A silver interstitial (Ag<sub>i</sub>) in quartz (SiO<sub>2</sub>) (space group P3<sub>2</sub>21, #154) (N↑ − N↓ equivalent to 0 μB at q = +1 and 1 μB at q = 0) was studied in HISS (remark: one charge is never the lowest (negative U); one vibration describes it poorly; such values missed their lab check), where its S<sub>HR</sub> in charge state +1, from the geometry of charge state 0 equals 160, its effective vibrational energy ħΩ of the charge +1 state along the +1/0 configuration coordinate equals 14 meV, its S<sub>HR</sub> in charge state 0, from the geometry of charge state +1 equals 79, its effective vibrational energy ħΩ of the charge 0 state along the +1/0 configuration coordinate equals 13 meV and its luminescence band width at 0 K for capture of a hole by the defect with charge 0 equals 0.59 eV.
Interstitial O in monoclinic HfO2 (space group P21/c) (net spin 0 μB at charge 0 and 1 μB at charge -1) was studied in r2SCAN meta-GGA (remark: a lower electronic state was found; one charge is never the lowest (negative U); one vibration describes it poorly; from an extrapolated curve; such values missed their lab check), where its S<sub>HR</sub> in charge state -1, from the geometry of charge state 0 equals 130.
Within r2SCAN meta-GGA, nitrogen on the silicon site (NSi) in β-Si<sub>3</sub>N<sub>4</sub> (N↑ − N↓ equivalent to 1 μB at q = +2 and 0 μB at q = +1) (remark: a lower electronic state was found; one vibration describes it poorly; one charge would lose its carrier to a band; from an extrapolated curve; such values missed their lab check) is found to have a S<sub>HR</sub> in charge state +2, from the geometry of charge state +1 of 38.